At the GGA-PBE level, Al2CoRu (space group Fm-3m) shows a B0 of 191 GPa.
At the LDA level, SnPbO2 (space group P4mm) shows a B0 of 45 GPa.
According to r²SCAN, Y3In2Al2GaN8 (space group Cm) (-1.2% uniaxial strain along [100]) has an atomic volume of 12 Å³/atom.
According to GFN1-xTB (tight binding), PtTiS2Se2 (space group P-3m1) (remark: doubtful: it relaxed to a cell whose proportions differ from the given one's by over 8%) has a DOS near EF (about ±0.2 eV) of 0.818 states/eV per atom, a C11 of 77.40 GPa, a C12 of 64.49 GPa, a C13 of 47.48 GPa, a C33 of 108.6 GPa and a C44 of -48.42 GPa.
At the GGA-PBE level, ScInN2 (space group P2/m) shows a calculated lowest direct band-gap energy E_dir of 1.432 eV.
At the MACE-MPA-0 (machine-learned potential) level, Nb2HfN3 (space group I4/mmm) (biaxially strained by +1.5% in the (110) plane, cell otherwise fixed) shows an E(ε) − E(0) of 10.74 meV/atom and a mean in-plane stress σ∥ (positive = tensile) of 9.538 GPa.
At the HSE06 level, FeRuSr2O6 (space group Fm-3m) shows a net spin moment of 0.8 μ_B/atom.
According to PBE+D3(BJ), ReZrS2Te2 (space group P-6m2) has a net spin moment of 0.0 μ_B/atom.
According to r²SCAN+D4, a sheet of BiSbTe3 (-3% in-plane biaxial strain) (remark: doubtful) has a CBM depth below vacuum of 3.7 eV.
At the GGA-PBE level, GaAl5As6 (space group P3m1) (remark: doubtful) shows a mean clamped-ion dielectric constant of 10.37 and an isotropically averaged refractive index n(λ → ∞) of 3.220.
At the GGA-PBEsol level, a sheet of titanium(III) oxychloride (using the VOCl cell parameters) shows a DOS near EF (about ±0.2 eV) of 0.456 states/eV per atom.
At the SevenNet-l3i5 (machine-learned potential) level, Si5C7 (space group Cm) shows an enthalpy of formation of 0.4 eV atom⁻¹.